Calculated properties

Q: What does optB88-vdW//rev-vdW-DF2 give for the reaction Ir(MeCp)(cod)* → Ir(cod)* + (MeCp)* on Ir(211) precovered with 5.5 H per nm² (1.82 nm² cell, cod: 1,5-cyclooctadiene) (remark: the same calculation in rev-vdW-DF2 missed its lab check on clean surfaces' barriers; any barrier to entering the layer is left out)?
A: The apparent activation barrier, referenced to the gas-phase reactant is -3.01 eV.

Task: estimate the HSE06 result for Ba on Zr's site in monoclinic ZrO2 [P21/c] (charge -1, spin 1/2, about C1 symmetry, nucleus: Zr with 7 O at 2.01 to 2.74 Å, 2.74 Å from the atom with the most spin) (remark: this charge is never the stable one; the isotropic part lacks core polarization).
Answer: ⁹¹Zr anisotropic hyperfine coupling constant b (A∥ = a + 2b) 0.31 MHz

Task: estimate the HISS result for an H interstitial defect near the HfO2–GaAs(110) interface (1.7 Å into the amorphous HfO2 from interface 2, the lower (110) face of GaAs against HfO2, bonded to 1 O at charge +1, bonded to 1 Ga + 1 Hf at charge -1) (remark: one site in one model; the H stays a proton, with its electrons on the stack's own atoms; its depth differs with its charge; the same calculation in HSE06 missed its lab check).
Answer: effective correlation energy U for defect charge q = 0 -1.34 eV

Task: estimate the r²SCAN+rVV10//rev-vdW-DF2 result for a cycloocta-1,5-diene adlayer on Rh(100) (1.82 nm² cell, cod: 1,5-cyclooctadiene) (remark: not checked against measurements).
Answer: coverage-averaged adsorption energy at 0.6/nm², per adsorbate, negative when stable -2.84 eV, coverage-averaged adsorption energy at 1.1/nm², per adsorbate, negative when stable -2.80 eV, coverage-averaged adsorption energy at 1.7/nm², per adsorbate, negative when stable -2.67 eV, coverage-averaged adsorption energy at 2.2/nm², per adsorbate, negative when stable -2.57 eV, coverage-averaged adsorption energy at 2.8/nm², per adsorbate, negative when stable -2.22 eV and coverage-averaged adsorption energy at 3.9/nm², per adsorbate, negative when stable -1.65 eV

Q: What does LAK ΔSCF on r²SCAN geometries give for an O atom (of a hydroxyl; neighbours Zn at 1.99 Å (which has 4 O), Ga at 2.05 Å (6 O), Zn at 2.08 Å (5 O); H at 0.969 Å; 0.97 Å from the defect) at interstitial H (charge +1; as a hydroxyl; nearest metals Zn at 2.3 Å, Ga at 2.5 Å, Zn at 2.5 Å, In at 2.7 Å and Ga at 2.9 Å) in a-InGaZnO (In:Ga:Zn = 2:1:2) (remark: a learned potential made the glass; without the cell's charged background, about 0.2 eV higher per unit of positive charge)?
A: The O 1s core-level binding energy shift relative to the O average in the defect-free film is 1.48 eV.

Task: estimate the r²SCAN+rVV10//rev-vdW-DF2 result for WI2(ads) → WI(ads) + I(ads) on the W(110) surface (remark: the same calculation in rev-vdW-DF2 missed its lab check; a bond is so stretched that an adsorbate may be little more than its pieces; the barrier may be too low, as DFT didn't follow the whole path; the top lies below the separated reactants or products).
Answer: ETS − EIS, with the adsorbed reactant as initial state 0.19 eV

Q: What does RPBE on r²SCAN geometries give for a K dopant on a Ti site in TiAl3 [I4/mmm] (Δμi ≤ 0 and vacancy E_f ≥ 0 as the only bounds on the rich limits, no limits from other compounds) (remark: not checked against measurements)?
A: The heat of solution of bulk potassium at the Ti-rich limit is 5.20 eV and the heat of solution of bulk potassium at the Al-rich limit is 3.65 eV.

Q: What does RPBE//rev-vdW-DF2 give for the reaction SiHCl3* → SiHCl2* + Cl* on Si-terminated tetragonal MoSi2(112) precovered with 4.0 N(CH3)2 per nm² (surface cell area 1.24 nm²) (remark: not checked against measurements)?
A: The reaction energy for separately adsorbed reactants and products is 0.95 eV.

Q: What does HSE06//r²SCAN+rVV10 give for the reaction O(surface) + 2 HF(g) → 2 F(surface) + H2O(g) on rearranged form of fluorinated α-Al2O3(1-102), with terminal F and bridging F, after replacing 4.9 O per nm² by 2 F each (1.22 nm² cell) (remark: not checked against measurements; a rebuilt layer, which a real surface needn't reach)?
A: The mean energy change of the reaction on going from zero to this coverage is -1.43 eV and the mean energy of reaction for raising the coverage from 3.3 per nm² to this value is -1.29 eV.

Q: What does r²SCAN give for rutile GeO2 (P42/mnm) with Si on 2.08% of the Ge sites (7.5×10²⁰ cm⁻³) (periodic array of neutral dopants, at the undoped r2SCAN lattice, site symmetry mmm) (remark: not checked against measurements)?
A: The mean nearest-neighbour distance of silicon is 1.810 angstrom, the minimum nearest-neighbour distance of Si is 1.792 angstrom, the longest bond length around Si is 1.845 angstrom, the displacement of the Si atom from its ideal lattice site is 0.00 angstrom and the mean undoped-host bond length at the substitution site is 1.888 angstrom.

Task: estimate the r²SCAN result for decohesion at a (10-10) layer of silicon atoms substituting for nitrogen in AlN [P63mc] (hexagonal wurtzite, silicon sheet concentration 1.62 atoms per nm² or 1 for every 4 primitive 2D cells, uncharged cell, split between atomic planes spaced 1.79 Å, each surface exposing both Al and N) (remark: not checked against measurements).
Answer: W_sep(with Si) − W_sep(pure) per Si atom for rigid cleavage -3.23 eV, peak tensile stress in unrelaxed cleavage 39.8 GPa and relative change in cohesive strength (peak traction) vs. the pure crystal -10.6 %

Task: estimate the PW6B95-D3(BJ)//ωB97X-D3(BJ) result for the gas-phase ligand exchange Pt(CH3)3Cp + GeH4 → PtH(CH3)2Cp + GeH3CH3 (remark: not checked against measurements; part of the path wasn't followed, so the barrier may be higher).
Answer: enthalpy barrier at 298 K with respect to the free reactants on the singlet potential energy surface 148.8 kJ mol⁻¹

Q: What does PBEsol give for the band of the C-H stretch of CH bonded to two C and Mo (one mode per cell) at the reacting site before the step C5H5* → C5H4* + H* (earlier: Cp is adsorbed alone) on bare molybdenum (110) substrate (cell area 1.1 nm²) (remark: not checked against measurements)?
A: The surface-normal component of the infrared intensity per cell is 0.0 km/mol.

Task: estimate the r²SCAN+rVV10 result for the reaction Al-O + NH3 → Al-NH2 + H-O of one molecule with one Al-O bond in glassy Al3O3N (mean value for 3 representative bonds) (remark: this method missed its lab check on reaction energies; a learned potential made the glass; the search is unsure in glasses with a metal; at some sites the attacked bond doesn't fully break; at some sites it includes a lasting rearrangement of the glass).
Answer: reaction energy ΔE referenced to the isolated molecule and the bare glass, negative if favorable 2.31 eV

Task: estimate the r²SCAN+rVV10 result for the etch step SF6(g) → 2 F (each on 2 Sr) + SF4 (on 1 Sr), where the SF4 is held only through its F, with no bond from its S to the surface (SF6 breaking its S-F bond) on clean SrO-terminated (001) surface of tetragonal SrTiO3 (1.21 nm² surface cell).
Answer: fluorine-sulfur distance in the transition-state geometry, for the bond that breaks 1.88 angstrom and lower bound on the imaginary-mode wavenumber of the transition state 219 1/cm

Q: What does r²SCAN give for a freestanding (101) thin film (t = 1.12 nm) of CuAl2 [I4/mcm] (18-atomic-layer slab, both surfaces Al-terminated, unrelaxed spacing of 0.34 Å to the subsurface Cu layer, ordered F adlayer (4.3 atoms/nm²) on the top surface, T = 300 K, transport along [010]) (remark: not checked against measurements; for the clean film: partly reconstructed from the ideal cut)?
A: The G_bal/G_bal,clean along the same crystal direction is 0.804.

Q: What does PBEsol give for C atoms randomly occupying interstitial sites in CoSi2 [Fm-3m] (2.9 per 100 lattice sites, begun near sites of Co, with those atoms pushed between the sites instead)?
A: The density is 5.11 g/cm³ and the ΔV/V0 vs. the defect-free crystal with equal site count (uncertainty ≥ 0.5 percentage points) is 0.5 %.

Task: estimate the LAK on r²SCAN geometries result for bulk GaSb (F-43m) in which Mg substitutes for 6.25% of the Ga (N_Mg = 1.1×10²¹ cm⁻³) (ordered neutral dopants, r2SCAN+rVV10 lattice parameters of the pristine host, spin-orbit coupling neglected) (remark: not checked against measurements).
Answer: free-hole-to-acceptor ratio p/NA 1

Task: estimate the rev-vdW-DF2 result for Mo_W in free-standing monolayer 2H-WS2 under 2% biaxial compressive strain (remark: a lower bound, as the guest's own compounds aren't counted; not checked against measurements).
Answer: formation energy of the neutral defect under W-rich conditions, with μ_Mo referenced to bcc Mo -0.21 eV and formation energy of the neutral defect under S-rich conditions, with μ_Mo referenced to bcc Mo -2.66 eV

Task: estimate the PBEsol (partly with r²SCAN force constants) + T-matrix result for a Br dopant on an As site in InAs (in the q = +2 charge state) (remark: not checked against measurements; the defect's scattering is probably a little low; a charged defect's resonance can depend on the cell's size; the host's gap nearly or wholly closes in this functional).
Answer: lowest resonance frequency of phonon scattering from scattering phase shifts, sharp and broad resonances alike 2.5 THz

Task: estimate the PBEsol on r²SCAN+rVV10 geometries result for a tetragonal PbTiO3(001) thin film (space group P4mm) with gold (001) top and bottom electrodes shorted together (16 cation planes thick, ending in TiO2 below and PbO above, fcc Au strained to fit the film, abrupt single-domain model, polarized toward the top interface) (remark: the same calculation in HSE06 missed its lab check; the electrode is strained by up to 5.7%; a band edge may be pinned at the Fermi level).
Answer: electron injection barrier at the electrode from which the polarization points away 1.00 eV, n-type SBH (polarization into the interface) 0.28 eV, p-type SBH (polarization away from the interface) 0.65 eV and Φp (P pointing toward the interface) 1.37 eV

Q: What does harmonic transition-state theory on r²SCAN+rVV10//rev-vdW-DF2 give for surface decomposition of CH3N(CH3)CH2CH2NCH3* to CH3N(CH3)CH2CHNCH3* + H* on the Al termination of NiAl(100) (remark: the same calculation in rev-vdW-DF2 missed its lab check on barriers)?
A: The log10(k1/s⁻¹), forward step, T = 200 °C is 4.9, the log10(k1/s⁻¹), forward step, T = 300 °C is 6.4, the log10(k1/s⁻¹), forward step, T = 400 °C is 7.5 and the log10 of the reverse rate coefficient in s⁻¹ per surface site at 300 °C, for unit coverages of the reacting species is -1.2.

Task: estimate the r²SCAN+rVV10 result for Si_Ge in free-standing puckered monolayer GeSe (remark: such values missed their lab check).
Answer: (+/0) level relative to the valence band maximum -0.19 eV, donor ionization energy (+/0) 1.80 eV and charge-state transition energy E(+1/0) on the absolute vacuum scale -5.18 eV

Task: estimate the HISS result for interstitial oxygen near the interface between amorphous Al2O3 and the underlying amorphous InGa3Zn2O8 (2.2 Å into the amorphous InGa3Zn2O8 from interface 1, bonded to 1 Al + 1 In + 1 Zn at charge +2, bonded to 2 Al + 1 Ga + 1 Zn at charge -2, Fermi level at the VBM of amorphous InGa3Zn2O8, against O2 molecules) (remark: one site in one model; includes a wider rearrangement of the stack; not converged with the cell's size; not checked against measurements).
Answer: formation energy for a defect charge of 0 0.39 eV

Q: What does transition-state theory on r²SCAN+rVV10 give for the reaction Cl* + H* → HCl(g) (recombinative desorption) at neighbouring atoms of two dimers in one row (Si-Cl and Ge-H) on H-passivated Si0.75Ge0.25(001)-2×1, except at the reaction site, pseudomorphic to Si with −1.0% in-plane strain (2.36 nm² surface cell) (remark: this method missed its lab check on barriers; a lower path may exist; one random arrangement of the alloy; the saddle may be that of another motion)?
A: The log10 k (k in s⁻¹) at 400 °C is -6.4, the log10 k (k in s⁻¹) at 600 °C is -1.6, the log10 k (k in s⁻¹) at 800 °C is 1.5 and the log10 k (k in s⁻¹) at 1000 °C is 3.6.

Task: estimate the finite-field PBEsol result for those unreacted Si-H bonds that were held in place (8 per cell) around the step Si-H* + SiMe3(NMe2) → Si-SiMe3* + HNMe2 on 4H-SiC(0001), with one H on each top Si atom (1.0 nm² cell) (remark: not checked against measurements; the product may have lower forms; each bond is taken as a local mode).
Answer: total IR absorption intensity of these bonds' stretches in the step's product state (E-field along the surface normal) 88 km/mol

Task: estimate the r²SCAN result for F added to a regular C-C bond near the SiO2/4H-SiC polar-face interface (model 4) (4H-SiC(0001) Si-face/SiO2, interface no. 1, 1.1 Å on the semiconductor side) (remark: one site in one model; the passivant doesn't stay bonded at the defect; the defect moves or rebonds away from this site; its depth differs with its charge; the same calculation in HSE06 missed its lab check).
Answer: position of the +1/-1 charge transition level relative to the valence-band maximum of 4H-SiC 0.85 eV

Task: estimate the DD-RSH-CAM result for a Ca dopant on an In site in ordered In0.25Al0.75P [P-43m] (ordered alloy) (remark: not converged with the cell's size; a lower state may be missing; this method missed its lab check on levels).
Answer: E_ZPL (electron capture, initial charge 0) 2.03 eV, structural relaxation energy after a defect of charge 0 captures an electron 0.28 eV, average phonon energy for electron capture in charge state 0 34 meV, lower bound on the Huang–Rhys factor S for electron capture in charge state 0 8.2, classical electron capture barrier ΔEb (initial charge 0) 2.80 eV and PL peak position for radiative electron capture by the 0 charge state 1.76 eV

Task: estimate the r²SCAN result for the Lu–Cu complex (Lu(Hf)–Cu(i)) in monoclinic HfO2 (most stable geometry for each charge state) (remark: not checked against measurements).
Answer: lowest principal elastic dipole moment at charge 0 (positive sign: defect expands the lattice) 10.2 eV, intermediate eigenvalue of the elastic dipole tensor in charge state 0 (positive for lattice expansion) 13.9 eV and largest eigenvalue of the defect force-dipole tensor at charge 0 (positive when the defect expands the lattice) 18.1 eV

Q: What does r²SCAN give for monoclinic ZrO2 of space group P21/c doped with V at a 3.12% cation-site fraction and N at a 1.56% anion-site fraction (cell and ions relaxed to zero stress, single Zr31VO63N SQS cell) (remark: not checked against measurements)?
A: The average ion-clamped dielectric constant ε∞ is 4.95.

Task: estimate the HSE06 ΔSCF on r²SCAN geometries result for a Ga atom (neighbours O at 1.80, 1.81, 1.82 and 1.84 Å; nearest metal Zn at 3.01 Å; 3.75 Å from the defect) at an O vacancy (charge +2; the missing O was bonded to 1 In and 2 Ga; nearest metals In at 2.2 Å, Ga at 2.4 Å, Ga at 3.2 Å, In at 3.7 Å and Ga at 3.8 Å) in a-InGaZnO (In:Ga:Zn = 3:2:1) (remark: not checked against measurements; a learned potential made the glass; without the cell's charged background, about 0.2 eV higher per unit of positive charge).
Answer: Ga 2p core-level binding energy shift relative to the Ga average in the defect-free film -0.08 eV

Q: What does RPBE give for an O vacancy near the interface of amorphous Y2O3 on amorphous SiO2 (0.7 Å into the amorphous Y2O3 from interface 1, total charge 0, reaction: the O vacancy + H2 → 2 H on its cations) (remark: one path at one site in one model; the H2 is bound to the site; not checked against measurements)?
A: The saddle-point energy relative to the neutral site and H2 at infinite separation is 1.18 eV and the EFS − E(site⁰) − E(H2, gas) is -0.04 eV.